* FeNa4I6F (F-43m): r2SCAN+U crystallographic density Dx 3.14 g/cm3, signed distance to the hull of all other phases (positive above) 150 meV per atom